{"formula": "PtAg", "sg": "Pmmn", "case": "(010) surface, 9.4 Å film", "xc": "EAM (force field)", "remark": "doubtful: the cells may differ in a second way, such as a distortion that only some of them made, so their differences needn't come from the stated change", "surface energy [J/m2]": 1.53}
{"formula": "(101) tetragonal VMo2B2 surface", "sg": "No. 127", "case": "5.5 Å thick film", "xc": "r2SCAN+SOC", "remark": "doubtful: it includes the strain energy of another functional's geometry", "surface energy [J/m2]": 3.65}
{"formula": "(010) orthorhombic Ni5As2 surface", "sg": "No. 72", "case": "11.2 Å thick film", "xc": "r2SCAN+rVV10", "surface energy [J/m2]": 1.95}
{"formula": "(100) tetragonal Pt2CuZn surface", "sg": "No. 139", "case": "4.0 Å thick film", "xc": "PET-MAD-S 1.6 (machine-learned potential)", "surface energy [J/m2]": 1.91}